{"formula": "CuO", "sg": "P42/mmc, tetragonal", "case": "tellurium at the copper position (Te_Cu), substitution level 1/16", "xc": "r2SCAN+SOC", "substitution energy [eV]": 1.1}
{"formula": "ZnNiRuSc", "sg": "F-43m, cubic", "case": "hafnium at the scandium position (Hf_Sc), substitution level 1/8", "xc": "r2SCAN", "substitution energy [eV]": -0.5}
{"formula": "Rh2MoTi3", "sg": "P-3m1, trigonal", "case": "ruthenium at the rhodium position (Ru_Rh) (next to 8 Ti), substitution level 1/12", "xc": "PBEsol", "substitution energy [eV]": 0.2}
{"formula": "AuPd3La2Sb4", "sg": "C222, orthorhombic", "case": "lead at the antimony position (Pb_Sb) (site 2 of 3), substitution level 1/12", "xc": "SG4", "substitution energy [eV]": 0.6}